formula  case  method  remark  result
amorphous Ga-Zn oxide (Ga:Zn = 1:5)  Zn atom (bonded to 4 O; 3.86 Å from the defect) at an O vacancy holding one H (charge +1; as H on metal; the missing O was bonded to 1 Ga and 2 Zn; nearest metals Zn at 1.7 Å, Zn at 1.9 Å, Ga at 2.4 Å, Zn at 2.8 Å and Zn at 2.8 Å)  r2SCAN  such values missed their lab check; a learned potential made the glass  quadrupole coupling C_Q of ⁶⁷Zn 13.4 MHz; field-gradient asymmetry η 0.46
amorphous InZnO_x (In/Zn = 1/3)  Zn atom (bonded to 4 O; to 5 O without the defect; 2.65 Å from the defect) at interstitial H (charge -1; as a hydroxyl; nearest metals Zn at 2.5 Å, Zn at 2.6 Å, Zn at 2.7 Å, Zn at 2.7 Å and Zn at 2.8 Å)  HSE06 on r²SCAN geometries  such values missed their lab check; a learned potential made the glass; it may ionize in a larger cell; metals trap two of the electrons, and in HSE06 such forms are almost never as stable as charge +1; includes a lasting rearrangement of the glass  quadrupole coupling C_Q of ⁶⁷Zn 19.7 MHz